Clᵢ migration in ZrB₂ [P6/mmm, hexagonal] (in the direction of most rapid transport, [001]) was studied in RPBE + harmonic transition-state theory on rescaled r2SCAN geometries and vibrations (remark: not checked against measurements; most of the impurity would be trapped at vacancies, so a measured diffusivity would be lower), where its base-10 logarithm of the diffusivity D (m²/s) at 100 °C equals -20.3, its base-10 logarithm of the diffusivity D (m²/s) at 400 °C equals -14.0, its base-10 logarithm of the diffusivity D (m²/s) at 800 °C equals -11.2, its activation energy for diffusion from the Arrhenius slope at 400 °C equals 1.03 eV and its log10 of the diffusion pre-exponential factor D0 (m²/s) at 400 °C equals -6.3. Na on Al's site in wurtzite AlN [P63mc] (charge +2, spin 1, about C3v symmetry, nucleus: Al with 4 N at 1.86 to 1.89 Å, 1.89 Å from the atom with the most spin, mean of 6 alike) was studied in DD-PBE0 on HSE06 geometries (remark: the ground state is unsure; may be spin-contaminated; the isotropic part lacks core polarization), where its isotropic hyperfine parameter a for ²⁷Al equals -14.4 MHz and its ²⁷Al anisotropic hyperfine constant b (A∥ = a + 2b) equals 0.60 MHz. Within r2SCAN ΔSCF on r2SCAN+rVV10 geometries, a C atom (bonded to 3 H and C; one of 3 alike) of intact adsorbed tBuOH on Ir(111), with a quarter layer of O in fcc hollows (2×2) (coverage 0.98 per nm²) (remark: its lab check passed, but had no case like this; the hole is probably overscreened in this small cell) is found to have a C 1s core-level binding energy relative to EF (calibrated against one experimental peak) of 284.41 eV. Within DFT-r2SCAN, a Ni interstitial defect (Niᵢ) in cubic In₂O₃ (q = +2, 2 unpaired spins) is found to have a nickel–indium separation for the 2nd through 4th closest neighboring indium atoms of 2.64 angstrom and a bond-stretching force constant between nickel and each of its 2nd to 4th closest indium atoms of 5.3 eV/Å². An Au interstitial defect (Auᵢ) in HfSiO₄ [I4₁/amd, tetragonal] (in the lowest-energy configuration along its migration path) was studied in DFT-HSE06 (remark: not checked against measurements), where its relaxation volume in charge state +1 with the Fermi level at the valence band maximum equals 14.3 Å3 and its relaxation volume for q = +1, EF at the CBM equals 18.3 Å3. A W interstitial defect (Wᵢ) in ordered AlSb₀.₇₅As₀.₂₅ [P4̄3m, cubic] (ordered alloy, elemental reference states for all atomic chemical potentials) was studied in DFT-HSE06 (remark: a lower state may be missing; a hybrid suits this metal reservoir poorly; not checked against measurements), where its formation energy (EF = Eg/2) equals 3.77 eV, its favored charge state for the Fermi level at the gap center equals 1 e, its formation energy at the VBM for charge state +2 equals 2.73 eV, its formation energy at the VBM for charge state +1 equals 3.06 eV and its formation energy at the VBM for charge state 0 equals 3.83 eV. Within r2SCAN+rVV10, a bilayer of H-WSeTe (Te-W-Se from the bottom) on H-WSeTe (Se-W-Te from the bottom) sliding from AbA BaB to AbA CbC stacking (stacking listed bottom to top, anions in uppercase) (remark: not checked against measurements) is found to have an a (constrained to the monolayer lattice constant aML) of 3.419 angstrom, a magnitude of the electrostatic potential step across a lone H-WSeTe layer on this lattice of 0.748 V, an AbA BaB interlayer binding energy of 22.82 meV/Å², an E_barrier for sliding from AbA BaB of 43.55 meV per unit cell, a barrier height per area ΔE/A for sliding out of AbA BaB stacking of 4.301 meV/Å² and an energy barrier to leaving the AbA CbC stacking order by sliding of 0.63 meV per unit cell. nitrogen on the oxygen site with added hydrogen near the interface of a-HfO₂ on a-In₃GaZn₂O₈ (0.5 angstroms inside the In₃GaZn₂O₈ (amorphous) from interface 1) was studied in HISS (remark: one site in one model; the passivant doesn't stay bonded at the defect; includes a wider rearrangement of the stack; the same calculation in HSE06 missed its lab check), where its defect level (+6/0) above EV of a-In₃GaZn₂O₈ equals 1.75 eV. Within DFT-r2SCAN, grain boundary diffusion of Bi along the Σ5 (310)[001] symmetric tilt grain boundary in fcc Rh (remark: this method missed its lab check) is found to have a Bi–V pair migration energy along [001] (Rh sites) of 1.68 eV and a Bi–V pair migration energy along [13̄0] (Rh sites) of 1.78 eV. Within r2SCAN with HSE06 band edges, a Li interstitial defect (Liᵢ) in FeSi-type RuSi (remark: an unsure finite-size correction; a lower state may be missing; spin-orbit coupling matters here, and is left out; a level near a band edge may be too shallow; may be too deep; only probably shallow; this method missed its lab check) is found to have a transition level ε(0/+1) measured from the VBM of 0.65 eV and a transition level ε(0/+1) measured down from the CBM of 0.09 eV. Within r2SCAN-D4/SMD//B3LYP-D4, the aqueous cleavage of the Ga-O bond of Ga(OH)2(H2O)-OZn(OH)(H2O)2 (a cluster model of an oxide of In, Ga, Zn or Sn, such as IGZO or ITO) by OH⁻ (3 additional explicit water molecules, 1 M etchant, hydrolysis) (remark: this method missed its lab check; the metal has fewer neighbors than in many solids, so may react far more easily than its film; the metal may hold too few waters; ωB97M-V's barriers on metals are below measured ones; forms with a further bridge, which can be much lower, were left out) is found to have a ΔG‡ at 25 °C (maximum rise in G from the reactants or any prior minimum) of 24.8 kJ mol⁻¹ and a log10 of the Eyring rate constant per bond (s⁻¹) at 25 °C and 1 M etchant of 8.5. a substrate-free ZrO₂ film with a thickness of 6 cation layers, cut parallel to the (001) plane of the polar Pca21 crystal (bulk polarization along c, 1×2 supercell (53 Å²) containing 1 Be in place of Zr in the central layers and 1 O vacancy, with 2 OH⁻ bound to the positive termination and as many H⁺ to the negative) was studied in LDA on r2SCAN+rVV10 geometries (remark: not checked against measurements; includes a rearrangement of a face; sensitive to the arrangement of H; its sign can depend on which middle layer the dopants took), where its vacuum-level step change ΔΔE_vac (doped minus undoped, positive minus negative side of the polarisation) equals -1.48 eV. Within HSE06 on r2SCAN geometries, a Ga atom (bonded to 4 O; 3.07 Å from the defect) at interstitial H (charge +1; as a hydroxyl; nearest metals Ga at 2.3 Å, Ga at 2.4 Å, Ga at 2.6 Å, Zn at 2.6 Å and Ga at 3.1 Å) in amorphous Ga-Zn-O with Ga:Zn = 5:1 (remark: such values missed their lab check; a learned potential made the glass; the sign means little, as η is near 1) is found to have a ⁷¹Ga quadrupole coupling constant (C_Q) of -10.1 MHz. Within PBEsol on HSE06 geometries, a pair made of a Hf substitutional on Al and a Mg substitutional on Al (Hf_Al–Mg_Al) in alpha-Al₂O₃ (charge -1, spin 1/2, about C3 symmetry, nucleus: Al with 6 O at 1.86 to 1.99 Å, 3.73 Å from the atom with the most spin) is found to have an e²qQ/h of ²⁷Al of 2.48 MHz and a site spin magnetisation (Voronoi-cell integration) of 0.017 electrons. interstitial oxygen in amorphous indium gallium zinc oxide (In:Ga:Zn = 5:1:3) (mean across sites) was studied in HISS (remark: a learned potential made the glass; not checked against measurements; it may sooner change its charge at most sites; a lower hop is often missed), where its lowest single-hop barrier (charge -2, the spare oxide ion moves on) equals 1.09 eV and its lowest single-hop barrier (charge 0, the O-O bond passes to another pair of O) equals 1.76 eV. Within r2SCAN on HSE06 geometries, Ge on C's site next to a vacancy of C in C [Fd-3m] (charge -1, spin 1/2, about C2h symmetry, nucleus: C with 4 C at 1.52 to 1.56 Å, 1.52 Å from the atom with the most spin, mean of 4 alike) (remark: in a test radical the isotropic part was over 25% off the all-electron value) is found to have an A_iso(¹³C) of -6.68 MHz and a ¹³C anisotropic hyperfine parameter b (A∥ = a + 2b) of 1.66 MHz.